Computed values

[r2SCAN+rVV10] a-As2Se3, reaction As-Se + NH3 → As-NH2 + H-Se of one molecule with one As-Se bond, at one typical 2.5 Å bond of the attacked AsSe3 unit, leaving Se shared by 2 As with a bond angle of 88°, molecule adjacent prior to reaction (remark: a learned potential made the glass): QTAIM charge of the attacked As center = 0.83 e, q_Bader(leaving Se) = -0.40 e, Bader charge of the nitrogen from the molecule = -1.26 e, AIM charge on the hydrogen atom being transferred = 0.49 e